DFT (LDA) run on polar orthorhombic (Pca21) ZrO₂, film orientation (111), biaxial strain -1%, domain state: single, tensor axes: 1 = long axis, 3 = P direction from the fluorite reference (remark: not checked against measurements) finished: piezoelectric constant e33 = -2.03 C/m², piezoelectric constant e31 = -1.06 C/m², piezoelectric constant e32 = -1.79 C/m², piezoelectric constant e15 = -0.15 C/m², piezoelectric constant e24 = 0.77 C/m²
PBE0-D3(BJ)//ωB97X-D3(BJ) run on gas-phase dissociative electron attachment e⁻ + ZrMe(OMe) → Zr(OMe) + CH3⁻ (remark: not checked against measurements; a ground state's spin is unsure) finished: thermochemical threshold energy at 0 K = 3.05 eV
PBEsol on r²SCAN geometries run on Mo (Im3̄m), solute Nb atoms (remark: the same calculation in r2SCAN missed its lab check on differences between solutes) finished: equilibrium activation energy of diffusion by vacancies, from its most stable site = 4.25 eV
rev-vdW-DF2 run on Hf(OiPr)4 adsorbed on bare Cu(111), coverage 0.67 × 10¹⁴ cm⁻², molecular state (remark: the same calculation in r2SCAN+rVV10 missed its lab check; counts from the monomer, though the vapour can be largely dimers) finished: adsorption energy (negative if bound) = -1.46 eV